formula & symmetry & case & theory & remark & hole mass (harmonic mean over directions) [m_e] \\
\hline
Ge2CO6 & C222 & at 7.5 GPa & PBE & doubtful & 2.600 \\